DFT results

Task: estimate the rev-vdW-DF2//r²SCAN+rVV10 result for the reaction PH3(g) → PH2* + H* (dissociative adsorption) at the two atoms of one dimer (bare Si and bare Si) on clean Si₀.₅Ge₀.₅(001)-(2×1) surface (2.46 nm² cell) (remark: r2SCAN+rVV10 missed its lab check on barriers; one random arrangement of the alloy).
Answer: ΔE‡ (from the adsorbed state) 0.84 eV, saddle-point energy relative to the separated reactants -0.35 eV and activation energy for the back reaction 1.69 eV